Calculated properties

single-layer ZrS₂ stacked on polar single-layer CuInP₂Se₆, √3×√3 on 1×1 cells, rotated by 30°, the polar layer strained to fit, the polar layer's dipole towards ZrS2, which lies on its side with the Cu by rev-vdW-DF2 with spin-orbit coupling (remark: not checked against measurements; rough, as the gap is nearly or fully closed) => valence band offset (ZrS2's edge minus the polar layer's) -1.001 eV, valence band edge of ZrS2 relative to the vacuum below the polar layer -6.693 eV, conduction band offset (ZrS2's edge minus the polar layer's) -0.867 eV, conduction band edge of ZrS2 relative to the vacuum below the polar layer -5.611 eV